Computed values

| Formula | Symmetry | Theory | Result |
|---|---|---|---|
| Sc6SiC | P2/m, #10 | r²SCAN | ρ 2.899 g/cm3; nearest-neighbor distance averaged over all atoms 2.571 Å; cell parameter a 6.541 Å; cell length b 3.263 Å; lattice constant c 8.401 Å; β angle of the conventional unit cell 98.24 degrees |
| P8S9 | R-3m, #166 | r2SCAN+D3(BJ) | ρ 2.879 g/cm3; nearest-neighbor distance averaged over all atoms 2.380 Å; cell parameter a 3.406 Å; lattice constant c 92.35 Å; first-shell ⟨d⟩ at the P site 2.419 Å |
| PbZnS2O8 | P-3, #147 | GGA-PBEsol | ρ 5.141 g/cm3; nearest-neighbor distance averaged over all atoms 1.644 Å; cell parameter a 4.894 Å; lattice constant c 7.236 Å; ⟨d⟩ from the Pb site to its 12 NNs 2.820 Å |
| CoPtTi2Si4 | Pm | r²SCAN | ρ 6.771 g/cm3; nearest-neighbor distance averaged over all atoms 2.418 Å; cell parameter a 5.871 Å; cell length b 2.917 Å; lattice constant c 6.617 Å; β angle of the conventional unit cell 90.34 degrees |
| Fe4Sn5Si3 | C2 | GGA-PBEsol | ρ 6.795 g/cm3; nearest-neighbor distance averaged over all atoms 2.348 Å; cell parameter a 10.35 Å; cell length b 8.652 Å; lattice constant c 6.053 Å; β angle of the conventional unit cell 125.6 degrees |
| Au9ZnGa2 | P4/mmm, #123 | GGA-PBEsol | ρ 16.34 g/cm3; nearest-neighbor distance averaged over all atoms 2.858 Å; cell parameter a 4.046 Å; lattice constant c 12.28 Å; ⟨d⟩ from the Au site to its 12 NNs 2.872 Å |
| Mg6TiSe8 | Fm-3m, #225 | HSE | ρ 4.281 g/cm3; nearest-neighbor distance averaged over all atoms 2.655 Å; cell parameter a 10.86 Å; first-shell ⟨d⟩ at the Se site 2.698 Å |
| InRuNi2C | P4/mmm, #123 | r²SCAN | ρ 9.471 g/cm3; nearest-neighbor distance averaged over all atoms 2.119 Å; cell parameter a 3.898 Å; lattice constant c 3.985 Å; ⟨d⟩ from the In site to its 12 NNs 2.777 Å |
| BaCaAsH | P63mc, #186 | r²SCAN | ρ 3.700 g/cm3; nearest-neighbor distance averaged over all atoms 2.576 Å; cell parameter a 4.858 Å; lattice constant c 11.12 Å; ⟨d⟩ from the As site to its 3 NNs 2.886 Å |
| Ni2CuSn | P4/mmm, #123 | r²SCAN | ρ 9.580 g/cm3; nearest-neighbor distance averaged over all atoms 2.618 Å; cell parameter a 3.793 Å; lattice constant c 3.609 Å; d_min(Sn–any atom) 2.618 Å |
| Cd2GeSe4 | I-42m, #121 | r²SCAN | ρ 5.056 g/cm3; nearest-neighbor distance averaged over all atoms 2.452 Å; cell parameter a 6.171 Å; lattice constant c 10.58 Å; d_min(Cd–any atom) 2.663 Å |
| TiAlV2Pd12 | I4/mmm, #139 | GGA-PBEsol | ρ 10.61 g/cm3; nearest-neighbor distance averaged over all atoms 2.673 Å; cell parameter a 5.432 Å; lattice constant c 15.42 Å; ⟨d⟩ from the Al site to its 12 NNs 2.733 Å |
| AgZnSbSe2 | P21/m | GGA-PBEsol | ρ 6.141 g/cm3; nearest-neighbor distance averaged over all atoms 2.553 Å; cell parameter a 5.917 Å; cell length b 5.322 Å; lattice constant c 8.304 Å; β angle of the conventional unit cell 110.5 degrees |
| MgGa2GeN4 | Amm2, #38 | HSE | ρ 5.227 g/cm3; nearest-neighbor distance averaged over all atoms 1.882 Å |
| Ga4Al3Sb4As3 | R3m, #160 | r²SCAN | ρ 4.826 g/cm3; nearest-neighbor distance averaged over all atoms 2.542 Å; cell parameter a 4.210 Å; lattice constant c 72.08 Å; ⟨d⟩ from the Sb site to its 4 NNs 2.621 Å |
| Sn2PbS3 | I4/mmm, #139 | rVV10 | ρ 5.706 g/cm3; nearest-neighbor distance averaged over all atoms 2.927 Å; cell parameter a 4.203 Å; lattice constant c 17.82 Å; ⟨d⟩ from the Pb site to its 6 NNs 2.988 Å |